DFT results

| crystal | space group | case | experiment | theory | remark | surface energy [J/m²] |
|---|---|---|---|---|---|---|
| LaMn2Si2 | I4/mmm | (101) surface, 3.8 Å film | - | SevenNet-0 (machine-learned potential) | - | 1.5 |
| NbMo | Cmmm | (010) surface, 9.2 Å film | - | PET-OMat-S (machine-learned potential) | - | 2.4 |
| ZrTiSi2 | Pmc21 | (010) surface, 5.2 Å film | - | GGA-PBE | - | 2.3 |
| LiInTe2(11-20) surface | P3m1, no. 156 | 9.0 Å slab | - | LDA | doubtful: it includes the strain energy of another functional's geometry | 0.3 |
| TiNbMo2(010) surface | Imm2, no. 44 | 4.5 Å slab | - | GGA-PBEsol | doubtful: it includes the strain energy of another functional's geometry | 2.7 |
| Pt2Ga3(0001) surface | P-3m1, no. 164 | 21.0 Å slab | - | r²SCAN | - | 1.2 |
| beta-Si3N4(0001) surface | P6_3/m, no. 176 | 5.8 Å slab | Si3N4 (phase not stated): mean surface energy 1.8 J/m² (powder, clean, not oxidised) | GGA-PBE | doubtful: it includes the strain energy of another functional's geometry | 2.6 |
| NiFe(10-10) surface | R-3m, no. 166 | 5.7 Å slab | - | GGA-PBEsol | - | 2.7 |